Sn4S7O (R3) was studied in GGA-PBEsol, where its optical reflectivity at a wavelength of 589 nm equals 42.80 %, its refractive index at 589 nm equals 3.632, its refractive index at 193 nm equals 1.658 and its optical extinction coefficient at a wavelength of 193 nm equals 2.309.
SnTiZrHfS8 (P2/m) was studied in rev-vdW-DF2, where its optical reflectivity at a wavelength of 589 nm equals 42.20 %, its refractive index at 589 nm equals 3.345, its optical extinction coefficient at a wavelength of 589 nm equals 2.067, its refractive index at 193 nm equals 1.969 and its optical extinction coefficient at a wavelength of 193 nm equals 2.273.
Within GGA-PBEsol, IrCo2AlY2 (C2/m) is found to have an optical reflectivity at a wavelength of 589 nm of 58.15 %, a refractive index at 589 nm of 3.207, an optical extinction coefficient at a wavelength of 589 nm of 3.599, a refractive index at 193 nm of 1.346 and an optical extinction coefficient at a wavelength of 193 nm of 1.714.
Within r²SCAN, O-site Cl (Cl_O) (next to 3 Ca and 3 Cd) in CdCa2O3 (P-3m1) (site fraction 1/12) (remark: doubtful: the moment doesn't fit the electron count, so bands are partly filled on this k-mesh) is found to have an optical reflectivity at a wavelength of 589 nm of 10.51 %, a refractive index at 589 nm of 1.954, an optical extinction coefficient at a wavelength of 589 nm of 0.090, a refractive index at 193 nm of 2.144 and an optical extinction coefficient at a wavelength of 193 nm of 0.785.
V substituting for Zr in ZrTeSe4 (P2/m) (1 in 4) was studied in rev-vdW-DF2, where its optical reflectivity at a wavelength of 589 nm equals 48.06 %, its refractive index at 589 nm equals 4.225, its optical extinction coefficient at a wavelength of 589 nm equals 2.288, its refractive index at 193 nm equals 1.217 and its optical extinction coefficient at a wavelength of 193 nm equals 1.563.
MgAs3P (Pc) was studied in GGA-PBEsol, where its optical reflectivity at a wavelength of 589 nm equals 41.98 %, its refractive index at 589 nm equals 4.316, its optical extinction coefficient at a wavelength of 589 nm equals 1.224, its refractive index at 193 nm equals 1.342 and its optical extinction coefficient at a wavelength of 193 nm equals 2.542.
Within HSE06+BSE, ScSbO4 (P2_1/c) is found to have an optical reflectivity at a wavelength of 589 nm of 12.11 % and a refractive index at 589 nm of 2.067.
Within r²SCAN, NbTaBa2O6 (Fm-3m) is found to have an optical reflectivity at a wavelength of 589 nm of 15.94 % and a refractive index at 193 nm of 2.374.
Within MN15-L, MoVPt2Se8 (P2) (remark: doubtful) is found to have an optical reflectivity at a wavelength of 589 nm of 41.65 %, a refractive index at 589 nm of 3.678, an optical extinction coefficient at a wavelength of 589 nm of 1.825, a refractive index at 193 nm of 1.689 and an optical extinction coefficient at a wavelength of 193 nm of 1.506.
Within r²SCAN, CuFe2Ti3 (P4/mmm) is found to have an optical reflectivity at a wavelength of 589 nm of 52.39 %, an optical extinction coefficient at a wavelength of 589 nm of 2.891 and a refractive index at 193 nm of 0.820.
Within GGA-PBEsol, V2ZrTa3Hf3 (R3) is found to have an optical reflectivity at a wavelength of 589 nm of 58.13 %, a refractive index at 589 nm of 2.635, an optical extinction coefficient at a wavelength of 589 nm of 3.458, a refractive index at 193 nm of 1.194 and an optical extinction coefficient at a wavelength of 193 nm of 2.579.
SrGe2O5 (P-1) was studied in G0W0+BSE, where its optical reflectivity at a wavelength of 589 nm equals 9.475 % and its refractive index at 589 nm equals 1.889.
Within rMS-RPBEl, MoTlO4 (Cmmm) is found to have an optical reflectivity at a wavelength of 589 nm of 23.30 %, a refractive index at 589 nm of 2.851, an optical extinction coefficient at a wavelength of 589 nm of 0.195, a refractive index at 193 nm of 1.709 and an optical extinction coefficient at a wavelength of 193 nm of 0.907.
Cu10MoV (C2/m) was studied in r²SCAN (remark: doubtful), where its optical reflectivity at a wavelength of 589 nm equals 59.35 %, its refractive index at 589 nm equals 3.515, its optical extinction coefficient at a wavelength of 589 nm equals 3.769, its refractive index at 193 nm equals 1.466 and its optical extinction coefficient at a wavelength of 193 nm equals 1.980.
Within r2SCAN+rVV10, W2VMoSe8 (P2) is found to have an optical reflectivity at a wavelength of 589 nm of 37.19 %, a refractive index at 589 nm of 3.245, an optical extinction coefficient at a wavelength of 589 nm of 1.627, a refractive index at 193 nm of 1.549 and an optical extinction coefficient at a wavelength of 193 nm of 1.978.
W-site Fe (Fe_W) in tetragonal WO3 (P4/nmm) (doped with 25% iron) was studied in mBJ, where its optical reflectivity at a wavelength of 589 nm equals 15.01 %, its refractive index at 589 nm equals 2.212, its optical extinction coefficient at a wavelength of 589 nm equals 0.305, its refractive index at 193 nm equals 1.458 and its optical extinction coefficient at a wavelength of 193 nm equals 1.419.
Within GGA-PBEsol, AlAg6In (P4/mmm) is found to have an optical reflectivity at a wavelength of 589 nm of 78.67 %, an optical extinction coefficient at a wavelength of 589 nm of 4.080 and an optical extinction coefficient at a wavelength of 193 nm of 1.583.
Al3PtTiTa (P6_3mc) was studied in GGA-PBEsol, where its optical reflectivity at a wavelength of 589 nm equals 54.01 %, its refractive index at 589 nm equals 3.533, its optical extinction coefficient at a wavelength of 589 nm equals 3.190, its refractive index at 193 nm equals 1.660 and its optical extinction coefficient at a wavelength of 193 nm equals 2.600.
Pt4Bi3SbAs4 (R3) was studied in GGA-PBEsol, where its optical reflectivity at a wavelength of 589 nm equals 59.20 %, its refractive index at 589 nm equals 4.481, its optical extinction coefficient at a wavelength of 589 nm equals 3.727, its refractive index at 193 nm equals 1.319 and its optical extinction coefficient at a wavelength of 193 nm equals 2.297.
Mo3W (Fm-3m) was studied in MS-PBEl, where its optical reflectivity at a wavelength of 589 nm equals 56.52 %, its refractive index at 589 nm equals 4.224, its optical extinction coefficient at a wavelength of 589 nm equals 3.401, its refractive index at 193 nm equals 1.027 and its optical extinction coefficient at a wavelength of 193 nm equals 3.268.
Al4Ni7CuTi4 (P-43m) was studied in r²SCAN, where its optical reflectivity at a wavelength of 589 nm equals 46.17 %, its refractive index at 589 nm equals 3.731, its optical extinction coefficient at a wavelength of 589 nm equals 2.311, its refractive index at 193 nm equals 1.540 and its optical extinction coefficient at a wavelength of 193 nm equals 1.972.
Within GGA-PBEsol, Al2Lu5YN2 (I4/mmm) is found to have an optical reflectivity at a wavelength of 589 nm of 57.55 %, a refractive index at 589 nm of 4.368, an optical extinction coefficient at a wavelength of 589 nm of 3.514, a refractive index at 193 nm of 1.320 and an optical extinction coefficient at a wavelength of 193 nm of 1.716.
Within r²SCAN, Be substituting for C in C (Fd-3m) (1 in 54) (remark: doubtful: the moment doesn't fit the electron count, so bands are partly filled on this k-mesh) is found to have an optical reflectivity at a wavelength of 589 nm of 4.570 %, a refractive index at 589 nm of 1.371, an optical extinction coefficient at a wavelength of 589 nm of 0.353, a refractive index at 193 nm of 2.739 and an optical extinction coefficient at a wavelength of 193 nm of 0.138.
Within GGA-PBEsol, SnSc2O2 (I4/mmm) is found to have an optical reflectivity at a wavelength of 589 nm of 24.46 %, a refractive index at 589 nm of 2.105, an optical extinction coefficient at a wavelength of 589 nm of 1.227, a refractive index at 193 nm of 1.257 and an optical extinction coefficient at a wavelength of 193 nm of 1.223.